DFT results

We ran transition-state theory on rev-vdW-DF2//r2SCAN+rVV10 on the reaction [C11H19O2]* + HfCp(NMe2)3 → NMe2* + [C11H19O2]Hf(C5H5)(NMe2)2 (HfCp(NMe2)3 = (cyclopentadienyl)tris(dimethylamido)hafnium) at a full inhibitor layer of 2,2,6,6-tetramethyl-3,5-heptanedione (enol) (bound by Hthd + NH2* → C11H19O2* + NH3; 1.7 per nm²), less one molecule per cell, on amorphous Si3N4 with 4.3 NH2 and 4.3 NH per nm² (1.16 nm² cell, gas at 10 Pa) (remark: not checked against measurements; from a constrained structure, not a true saddle; its edge-sharing tetrahedra may be unusually reactive; one patch of a glass that a learned potential made; the reference layer relaxed to a lower form; the slab has a lower form; with estimated vibrations) and found that its log10 of the first-order rate constant for reaction of the adsorbed species, in s⁻¹, at 250 °C is -40.6.

When the reaction Mo(MeCp)(CO)2(NO) → O* + C8H7MoNO2* (Mo(MeCp)(CO)2(NO) = dicarbonyl(methylcyclopentadienyl)(nitrosyl)molybdenum) at a full inhibitor layer of acetylacetone (enol) (bound by Hacac → C5H7O2* + ½ H2; 3.3 per nm²), less one molecule per cell, on bare Mo(110) slab (in-plane cell area 1.54 nm², pressure of the gas 10 Pa) is calculated with transition-state theory on rev-vdW-DF2//r2SCAN+rVV10 (remark: not checked against measurements; a spectator ligand has slipped on or left its metal; from a constrained structure, not a true saddle; with estimated vibrations), the log10 of the first-order rate constant for reaction of the adsorbed species, in s⁻¹, at 250 °C is 11.3.

When the reaction O-[C3H9Si]* + MoOF4 → O-MoOF3* + [C3H9Si]F at a full inhibitor layer of (dimethylamino)trimethylsilane (bound by SiMe3(NMe2) + H* → SiC3H9* + C2H7N; 2.8 per nm²), less one molecule per cell, on amorphous SiO₂ with 4.1 OH/nm² (in-plane cell area 1.45 nm², pressure of the gas 10 Pa) is calculated with transition-state theory on rev-vdW-DF2//r2SCAN+rVV10 (remark: not checked against measurements; one patch of a glass that a learned potential made; the slab has a lower form; with estimated vibrations), the log10 of the first-order rate constant for reaction of the adsorbed species, in s⁻¹, at 400 °C is 0.3.

We ran transition-state theory on rev-vdW-DF2//r2SCAN+rVV10 on the reaction [C6H6N]* + CoCp2 → C5H5* + [C6H6N]Co(C5H5) (CoCp2 = bis(cyclopentadienyl)cobalt) at a full inhibitor layer of aniline (bound by aniline → C6H6N* + ½ H2; 5.4 per nm²), less one molecule per cell, on bare Cu(111) slab (in-plane cell area 1.48 nm², pressure of the gas 10 Pa) (remark: not checked against measurements; a lower path may exist; an inhibitor lifts off the surface, over an unknown barrier; from a constrained structure, not a true saddle; with estimated vibrations) and found that its log10 of the first-order rate constant for reaction of the adsorbed species, in s⁻¹, at 250 °C is -29.7.

When the reaction HfI4 → HfI3* + I* on amorphous WO3 with 4.1 OH per nm² (a model of tungsten's native oxide) (1.46 nm² cell, gas at 10 Pa) is calculated with transition-state theory on HSE06-D3(BJ)//r2SCAN+rVV10 (remark: r2SCAN+rVV10 missed its lab check on sticking probabilities; from a constrained structure, not a true saddle; one patch of a glass that a learned potential made; with estimated vibrations), the log10 of the first-order rate constant for reaction of the adsorbed species, in s⁻¹, at 250 °C is 9.8.

We ran transition-state theory on optB88-vdW//r2SCAN+rVV10 on the reaction Ru(chd)(CO)3 → Ru(chd)(CO)2* + CO* (Ru(chd)(CO)3 = tricarbonyl(1,3-cyclohexadiene)ruthenium) at a full inhibitor layer of butanal (bound by butanal → C4H7O* + ½ H2; 3.8 per nm²), less one molecule per cell, on bare Ru(0001) (1.57 nm² cell, gas at 10 Pa) (remark: not checked against measurements; from a constrained structure, not a true saddle; the inhibitors move aside, over an unknown barrier; the rate leaves out the wait in a deeper state, so may be far too fast; the top may be a constrained point on the way into the layer; with estimated vibrations) and found that its log10 of the first-order rate constant for reaction of the adsorbed species, in s⁻¹, at 250 °C is 5.1.

When the reaction SiMe2(nOct)(NMe2) → SiMe2(nOct)* + NMe2* (SiMe2(nOct)(NMe2) = (dimethylamino)dimethyl(octyl)silane) on bare W(110) (1.48 nm² cell, gas at 10 Pa) is calculated with transition-state theory on rev-vdW-DF2//r2SCAN+rVV10 (remark: this method missed its lab check on sticking probabilities; a lower path may exist; crowded by its periodic images; with estimated vibrations), the log10 of the first-order rate constant for reaction of the adsorbed species, in s⁻¹, at 250 °C is 5.7.

We ran transition-state theory on rev-vdW-DF2//r2SCAN+rVV10 on the reaction Ru(tmm)(CO)3 → Ru(tmm)(CO)2* + CO* (Ru(tmm)(CO)3 = tricarbonyl(trimethylenemethane)ruthenium) at a full inhibitor layer of pyridine (bound by pyridine → C5H4N* + H*; 3.8 per nm²), less one molecule per cell, on bare C54-phase TiSi₂(001) (in-plane cell area 1.57 nm², pressure of the gas 10 Pa) (remark: not checked against measurements; from a constrained structure, not a true saddle; the slab has a lower form; the top may be a constrained point on the way into the layer; with estimated vibrations) and found that its log10 of the first-order rate constant for reaction of the adsorbed species, in s⁻¹, at 250 °C is -11.1.

When the reaction RuCp2 → C10H9Ru* + H* (by C-H scission, with the H going to the surface's N; RuCp2 = bis(cyclopentadienyl)ruthenium) at a full inhibitor layer of trimethoxy(propyl)silane (bound by Si(nPr)(OMe)3 → SiC5H13O2* + CH3O*; 1.7 per nm²), less one molecule per cell, on bare TiN(100) (1.78 nm² cell, gas at 10 Pa) is calculated with transition-state theory on optB88-vdW//r2SCAN+rVV10 (remark: not checked against measurements; with estimated vibrations), the log10 of the first-order rate constant for reaction of the adsorbed species, in s⁻¹, at 250 °C is 3.5.

When the reaction SiHCl3 → SiHCl2* + Cl* (opening one of the surface's Si-Si bonds) on dimerized Si(100)-(2×1) surface saturated with one H atom per dimer atom (in-plane cell area 1.18 nm², pressure of the gas 10 Pa) is calculated with transition-state theory on rev-vdW-DF2//r2SCAN+rVV10 (remark: this method missed its lab check on sticking probabilities; a lower path may exist; with estimated vibrations), the log10 of the first-order rate constant for reaction of the adsorbed species, in s⁻¹, at 250 °C is -9.5.

We ran transition-state theory on optB88-vdW//r2SCAN+rVV10 on the reaction Mo(cht)(CO)3 → Mo(cht)(CO)2* + CO (Mo(cht)(CO)3 = tricarbonyl(cycloheptatriene)molybdenum) at a full inhibitor layer of butylphosphonic acid (bound by BuPO3H2 + OH* → PC4H10O3* + H2O; 5.4 per nm²) on amorphous Al₂O₃ with 7.2 OH/nm² (in-plane cell area 1.11 nm², pressure of the gas 10 Pa) (remark: not checked against measurements; from a constrained structure, not a true saddle; one patch of a glass that a learned potential made; the reference layer relaxed to a lower form; the slab has a lower form; with estimated vibrations) and found that its log10 of the first-order rate constant for reaction of the adsorbed species, in s⁻¹, at 250 °C is -123.0.

When the reaction N-H* + RuCpEt(CO)2 → N-Ru(C5H5)(CO)2* + C2H6 (RuCpEt(CO)2 = dicarbonyl(cyclopentadienyl)(ethyl)ruthenium) on AlN(0001) with 3/4 ML NH₂ and 1/4 ML NH₃ on the top-layer Al atoms (in-plane cell area 1.00 nm², pressure of the gas 10 Pa) is calculated with transition-state theory on optB88-vdW//r2SCAN+rVV10 (remark: r2SCAN+rVV10 missed its lab check on sticking probabilities; a lower path may exist; the polar slab has an unscreened field; with estimated vibrations), the log10 of the first-order rate constant for reaction of the adsorbed species, in s⁻¹, at 250 °C is -12.4.

We ran transition-state theory on optB88-vdW//r2SCAN+rVV10 on the reaction [C6H6N]* + HfCp(NMe2)3 → NMe2* + [C6H6N]Hf(C5H5)(NMe2)2 (HfCp(NMe2)3 = (cyclopentadienyl)tris(dimethylamido)hafnium) at a full inhibitor layer of aniline (bound by aniline + OH* → C6H6N* + H2O; 4.2 per nm²) on amorphous HfO₂ with 6.7 OH/nm² (in-plane cell area 1.19 nm², pressure of the gas 10 Pa) (remark: not checked against measurements; from a constrained structure, not a true saddle; one patch of a glass that a learned potential made; with estimated vibrations) and found that its log10 of the first-order rate constant for reaction of the adsorbed species, in s⁻¹, at 250 °C is -25.4.

We ran transition-state theory on rev-vdW-DF2//r2SCAN+rVV10 on the reaction SiMe3(NMe2) → SiMe3* + NMe2* (SiMe3(NMe2) = (dimethylamino)trimethylsilane) on amorphous MoO3 with 4.1 OH per nm² (a model of molybdenum's native oxide) (1.46 nm² cell, gas at 10 Pa) (remark: this method missed its lab check on sticking probabilities; a lower, reacted state exists; an electron probably moves on adsorption; one patch of a glass that a learned potential made; the adsorbed molecule is an ion; with estimated vibrations) and found that its log10 of the first-order rate constant for reaction of the adsorbed species, in s⁻¹, at 250 °C is -0.5.

When the reaction [C6H6N]* + MoO2Cl2 → Cl* + [C6H6N]MoO2Cl at a full inhibitor layer of aniline (bound by aniline + OH* → C6H6N* + H2O; 2.7 per nm²) on amorphous TiO2 with 4.1 OH per nm² (1.46 nm² cell, gas at 10 Pa) is calculated with transition-state theory on optB88-vdW//r2SCAN+rVV10 (remark: not checked against measurements; an unconfirmed saddle; one patch of a glass that a learned potential made; with estimated vibrations), the log10 of the first-order rate constant for reaction of the adsorbed species, in s⁻¹, at 400 °C is 6.4.